DFT results

* m-ZrO2 (-111) slab in vacuum (P21/c, 6 cation layers), with 2 H2O taken up on each face, doped with 2 Gd for Zr and 1 O vacancy per 44 Å² cell, dopants in the second cation layer: LDA on r²SCAN+rVV10 geometries (remark: the same calculation in r2SCAN+rVV10 missed its lab check) segregation energy referenced to dopants in the middle of the film (negative when segregation is favored) -0.274 eV per Gd